Calculated properties

PET-OMAD-S (machine-learned potential) predicts that α-Ga2O3 in R-3c (+2% uniaxial strain along [0001], other dimensions held) has a ΔE vs. the undeformed cell of 3.935 meV per atom and an applied uniaxial stress (σ > 0 for tension) of 6.379 GPa.
GFN1-xTB (tight binding) predicts that As$_{5}$In$_{6}$N in P31m, no. 157 (+1.2% equibiaxial strain in (0001)) has a ΔE vs. the undeformed cell of 2.028 meV per atom and a direction-averaged in-plane stress σ$_{ip}$ (positive for tension) of 1.063 GPa.
SevenNet-l3i5 (machine-learned potential) predicts that Ir2Ni6GeSi7 in Pm (+1% biaxial strain in the (001) plane, other dimensions held) has a ΔE vs. the undeformed cell of 3.219 meV per atom and a direction-averaged in-plane stress σ$_{ip}$ (positive for tension) of 3.860 GPa.
SevenNet-l3i5 (machine-learned potential) predicts that Fe2PtPd3Ni2 in Pmm2 (+0.8% biaxial strain in the (001) plane) has a ΔE vs. the undeformed cell of 1.183 meV per atom and a direction-averaged in-plane stress σ$_{ip}$ (positive for tension) of 1.693 GPa.
PET-OMAD-S (machine-learned potential) gives PRuSc in P$\bar{6}$2m, no. 189 ((0001) biaxial strain, ε$_{∥}$ = +2%, ε$_{⊥}$ = 0) a ΔE vs. the undeformed cell of 14.73 meV per atom and a direction-averaged in-plane stress σ$_{ip}$ (positive for tension) of 7.716 GPa.
GGA-PBE gives ordered Ge$_{1.5}$Si$_{1.5}$N$_{4}$ in Imm2, no. 44 (uniaxial [100] strain of +2.25%) a ΔE vs. the undeformed cell of 6.879 meV per atom and an applied uniaxial stress (σ > 0 for tension) of 10.25 GPa.
EAM (force field) gives PtNi2Cu4 in R3m (+2% uniaxial strain along [0001], other dimensions held) a ΔE vs. the undeformed cell of 3.586 meV per atom and an applied uniaxial stress (σ > 0 for tension) of 4.699 GPa.
RPBE predicts that β-N$_{4}$Si$_{3}$ ((10$\bar{1}$0) biaxial strain, ε$_{∥}$ = -2.4%, ε$_{⊥}$ = 0) has a ΔE vs. the undeformed cell of 21.83 meV per atom and a direction-averaged in-plane stress σ$_{ip}$ (positive for tension) of -14.22 GPa.
r²SCAN predicts that AgCuAu2Sn2 in Cmcm (+2.4% biaxial strain in the (001) plane, other dimensions held) (remark: doubtful) has a ΔE vs. the undeformed cell of 13.68 meV per atom.
GFN1-xTB (tight binding) gives wurtzite AlAs in P6$_{3}$mc, no. 186 (+1.2% equibiaxial strain in (10$\bar{1}$0)) a ΔE vs. the undeformed cell of 2.286 meV per atom and a direction-averaged in-plane stress σ$_{ip}$ (positive for tension) of 1.392 GPa.
MACE-MPA-0 (machine-learned potential) predicts that La2NiO4 in Fmmm (+2.25% shear strain between [001] and [110]) (remark: doubtful: the cells may differ in a second way, such as a distortion that only some of them made, so their differences needn't come from the stated change) has a ΔE vs. the undeformed cell of -4.019 meV per atom.
r2SCAN+rVV10 predicts that C$_{3}$NTa$_{4}$ in Fmm2, no. 42 ([100]–[010] shear strain: +3.38%) (remark: doubtful: it includes the strain energy of another functional's geometry) has a ΔE vs. the undeformed cell of 5.326 meV per atom.
GGA-PBEsol predicts that hexagonal Li$_{3}$P in P6$_{3}$/mmc, no. 194 ((11$\bar{2}$0) biaxial strain, ε$_{∥}$ = +1%, ε$_{⊥}$ = 0) has a ΔE vs. the undeformed cell of 0.922 meV per atom and a direction-averaged in-plane stress σ$_{ip}$ (positive for tension) of 1.021 GPa.
GGA-PBEsol predicts that O$_{6}$PbSrTi$_{2}$ in Pmm2, no. 25 ([001]–[100] shear strain: +4.5%) has a ΔE vs. the undeformed cell of 5.681 meV per atom and a τ of 3.481 GPa.
PET-OMat-S (machine-learned potential) gives CoPt2NiAl4 in Amm2 (+4.5% biaxial strain in the (001) plane) a ΔE vs. the undeformed cell of 37.78 meV per atom and a direction-averaged in-plane stress σ$_{ip}$ (positive for tension) of 9.696 GPa.
Stillinger-Weber (force field) predicts that Cd$_{2}$HgSTe$_{2}$ in Imm2, no. 44 (uniaxial [001] strain of -1.6%) has a ΔE vs. the undeformed cell of 1.086 meV per atom and an applied uniaxial stress (σ > 0 for tension) of -0.698 GPa.
GGA-PBE gives orthorhombic tridymite (O$_{2}$Si) in C222$_{1}$, no. 20 (uniaxially strained by +1.5% along [100], zero transverse strain) a ΔE vs. the undeformed cell of 0.604 meV per atom and an applied uniaxial stress (σ > 0 for tension) of 0.958 GPa.
PET-MAD-S 1.6 (machine-learned potential) predicts that CMoNbSi in R3m, no. 160 (-2.4% equibiaxial strain in (11$\bar{2}$0)) has a ΔE vs. the undeformed cell of 16.18 meV per atom and a direction-averaged in-plane stress σ$_{ip}$ (positive for tension) of -8.338 GPa.
GGA-PBE gives LiMg6GaO8 in P4/mmm (+2% uniaxial strain along [110]) a ΔE vs. the undeformed cell of 2.906 meV per atom and an applied uniaxial stress (σ > 0 for tension) of 5.082 GPa.
PET-MAD-S 1.6 (machine-learned potential) predicts that Ge$_{2}$N$_{4}$Si in Cc, no. 9 ((100) biaxial strain, ε$_{∥}$ = +3%, ε$_{⊥}$ = 0) has a ΔE vs. the undeformed cell of 31.70 meV per atom and a direction-averaged in-plane stress σ$_{ip}$ (positive for tension) of 14.99 GPa.
GGA-PBE gives a sheet of GeS (+0.75% biaxial strain in its plane) a ΔE vs. the undeformed cell of 0.613 meV per atom and an average in-plane stress σ$_{2D}$ (+ tensile, − compressive) of 0.329 N/m.
PET-OMAD-S (machine-learned potential) gives ε-NTa in P$\bar{6}$2m, no. 189 (+1% equibiaxial strain in (0001)) a ΔE vs. the undeformed cell of 4.386 meV per atom and a direction-averaged in-plane stress σ$_{ip}$ (positive for tension) of 6.100 GPa.
GGA-PBE gives HfPdSi in Pnma, no. 62 ([001]–[010] shear strain: +2.25%) a ΔE vs. the undeformed cell of 2.549 meV per atom and a τ of 2.236 GPa.
PBE+D3(BJ) predicts that ordered W$_{0.5}$Mo$_{0.5}$STe in P3m1, no. 156 ([1$\bar{1}$00]–[0001] shear strain: +2.25%) has a ΔE vs. the undeformed cell of 0.810 meV per atom and a τ of 0.580 GPa.
PET-OMAD-S (machine-learned potential) gives LiO$_{3}$Ta in Cmcm, no. 63 (-2% equibiaxial strain in (100)) a ΔE vs. the undeformed cell of 6.823 meV per atom and a direction-averaged in-plane stress σ$_{ip}$ (positive for tension) of -4.134 GPa.
PET-OMat-S (machine-learned potential) predicts that As$_{2}$O$_{7}$Zn$_{2}$ in C2/m, no. 12 (+2% equibiaxial strain in (010)) has a ΔE vs. the undeformed cell of 4.561 meV per atom and a direction-averaged in-plane stress σ$_{ip}$ (positive for tension) of 2.909 GPa.
GGA-PBEsol gives RbYS2 in R-3m (-2% biaxial strain in the (11-20) plane) a ΔE vs. the undeformed cell of 6.854 meV per atom and a direction-averaged in-plane stress σ$_{ip}$ (positive for tension) of -2.145 GPa.
PBE+D3(BJ) gives In4S3Se3 in P2/m (+3% biaxial strain in the (001) plane) a ΔE vs. the undeformed cell of 15.72 meV per atom and a direction-averaged in-plane stress σ$_{ip}$ (positive for tension) of 3.342 GPa.
MACE-MPA-0 (machine-learned potential) gives Li2TaNbO6 in R3 (+0.75% biaxial strain in the (0001) plane) a ΔE vs. the undeformed cell of 0.802 meV per atom and a direction-averaged in-plane stress σ$_{ip}$ (positive for tension) of 1.545 GPa.
GGA-PBEsol predicts that bct Sn in I4/mmm, no. 139 (-1.2% equibiaxial strain in (110)) (remark: doubtful) has a ΔE vs. the undeformed cell of 1.641 meV per atom.
PET-OMat-S (machine-learned potential) gives C$_{3}$Y$_{2}$ in I$\bar{4}$3d, no. 220 (uniaxial [111] strain of -0.5%) a ΔE vs. the undeformed cell of -0.914 meV per atom and an applied uniaxial stress (σ > 0 for tension) of -0.279 GPa.
PBE+D3 gives wurtzite GaSb in P6$_{3}$mc, no. 186 (uniaxial [11$\bar{2}$0] strain of +2.4%) a ΔE vs. the undeformed cell of 3.982 meV per atom and an applied uniaxial stress (σ > 0 for tension) of 1.781 GPa.